Calculated properties

Compound  Case  Functional  Remark  Ta-Cl separation at the saddle point for the dissociating bond [Å]  Magnitude of the imaginary vibrational wavenumber at the saddle point, slab kept rigid [cm^-1]  net Bader charge of the adsorbate at the transition state [e]  Change in forward activation energy on including zero-point energy [eV]
surface reaction TaCl5_ad → TaCl4_ad + Cl_ad on Al-terminated Al3Ta(110) in the presence of 17.2 coadsorbed H per nm²  1.4 nm² cell  rev-vdW-DF2  the surface itself rearranges; the search may have missed a lower arrangement of the layer; may include a further rebuilding of the surface  2.86  7  -0.42  0.00